DFT results

Task: estimate the r2SCAN+rVV10 with HSE06 band edges result for B2 TmTl(110)/rhombohedral SnSb₂Te₄(0001) (remark: this method failed a lab check: a barrier's change between two metals on one substrate; 4f levels left out).
Answer: electron barrier -0.197 eV and hole barrier 0.415 eV

Q: What does r2SCAN+rVV10 with HSE06 band edges give for single-layer MoTe₂ in contact with NiAl(110) (remark: this method failed a lab check: a barrier's change between two contacts, against spectra)?
A: The electron barrier is 0.560 eV and the hole barrier is 0.815 eV.